Computed values

PW91 run on Sn4PbS3Te2 in R3m, (11-20) surface, 4.3 Å film finished: calculated min. direct gap = 1.279 eV
r2SCAN run on AlBN₂ (010) surface in #26, 10.1 Å thick finished: calculated min. direct gap = 2.636 eV
PW91 run on LaVN₂F₂ (110) surface in #74, 5.3 Å thick finished: calculated min. direct gap = 1.649 eV
HSE06 run on Pb4TeSSe2 in P4mm, (110) surface, 9.2 Å film finished: calculated min. direct gap = 1.049 eV
r2SCAN run on In₄NP₃ (11-20) surface in #160, 4.1 Å thick finished: calculated min. direct gap = 1.889 eV
B3LYP run on zircon-type CaCrO₄ (110) surface, 10.4 Å thick (remark: doubtful) finished: calculated min. direct gap = 3.856 eV
r²SCAN+D3(BJ) run on Hf₂SSe₂Te in #6, ultrathin sheet, N = 2 layers finished: calculated min. direct gap = 0.455 eV
PBE+D3(BJ) run on WSTe in #186 finished: calculated min. direct gap = 1.472 eV
PBE0@PBE run on wurtzite CdS (10-10) surface, 7.3 Å thick finished: calculated min. direct gap = 3.209 eV; vs expt.: bulk CdS (wurtzite, P63mc): band gap 2.41 eV (direct)
HSE06@PBE run on ordered GaP₀.₅As₀.₅ (11-20) surface in #156, 5.9 Å thick finished: calculated min. direct gap = 2.079 eV; vs expt.: GaP0.5As0.5 (alloy, F-43m): smallest direct gap 2.04 eV (polycrystal, 1e+17 carriers per cm³, 300 K, electroreflectance)
HSE06 run on ScCu₂InO₄ (010) surface in #12, 8.1 Å thick finished: calculated min. direct gap = 1.948 eV
PBEsol run on Na₃PN₂O₆ in #44 finished: calculated min. direct gap = 2.394 eV
HSE06@PBE run on GeSi₃H, ultrathin sheet finished: calculated min. direct gap = 1.289 eV
PBEsol run on GeSiCSn (11-20) surface in #156, 7.5 Å thick (remark: doubtful: the gap is so narrow that the bands may be crossed or inverted) finished: calculated min. direct gap = 0.135 eV
PBE run on In₄GaP₃Sb₂ (11-20) surface in #160, 8.5 Å thick finished: calculated min. direct gap = 1.094 eV
HSE06@PBE run on zinc-blende GaSb in F-43m, (110) surface, 4.3 Å film finished: calculated min. direct gap = 1.874 eV; vs expt.: bulk GaSb (zinc-blende, F-43m): band gap 0.68 eV (direct)